Simulation summary

r2SCAN+rVV10 gives a Si atom (in CH3Cl2Si; bonded to C and 2 Cl, and to O of the surface) of reacted SiMeCl3 (split into CH3Cl2Si (on O and Zr) and Cl (on Zr)) on bare monoclinic ZrO2(-111) (coverage 0.75 per nm²) (remark: other products may be lower) a bonded Si–C distance of 1.83 Å, a shortest Si–Cl bond length of 2.09 Å, a longest Si–Cl bond length of 2.11 Å, a Si–O(surf) bond length of 1.60 Å and a height along the surface normal, measured from the adsorbate-free slab's topmost heavy atom of 1.6 Å.

HSE06 predicts that Ba substituting for Hf next to C substituting for O in m-hafnium(IV) oxide (charge +1, spin 1/2, on the O site with 3 Hf at a mean 2.08 Å, about C1 symmetry, nucleus: O with 4 Hf at 2.09 to 2.25 Å, 2.62 Å from the atom with the most spin) (remark: this charge is never the stable one) has an isotropic ¹⁷O hyperfine constant A_iso of -12.5 MHz, an electron–nuclear dipolar coupling constant T for ¹⁷O (A∥ = A_iso + 2T) of -3.08 MHz, a ¹⁷O nuclear quadrupole coupling e²Qq/h of -1.06 MHz, an asymmetry parameter of the electric-field-gradient (EFG) tensor of 0.88, a ∫(ρ↑ − ρ↓) dV over the atom's Voronoi cell of 0.022 electrons and a s-projected spin magnetization within the atom's PAW sphere of 0.001 electrons.

r2SCAN ΔSCF on r2SCAN+rVV10 geometries gives a C atom (in C2H5N; bonded to 3 H and N) of the adsorbed product of the step NMe2* → MeN=CH2* + H* (earlier: NMe2 is adsorbed alone) on clean Co(0001) (adsorption density 1.19 nm⁻²) (remark: its lab check passed, but had no case like this; the product may have lower forms) an EB(C 1s) (EF = 0, calibrated to one experimental line) of 285.41 eV.

PBEsol ΔSCF on r2SCAN geometries gives Ti substituting for Si next to the N vacancy in beta-trisilicon tetranitride (charge +3, on the N site with 3 Si at 1.73 Å, atom: Si with 3 N at 1.66 Å, 2.4 Å from the defect) (remark: such values missed their lab check; the frozen core may make Si's shifts 10 to 20% too large) a Si 2p binding energy shift with respect to the pristine bulk of 2.00 eV.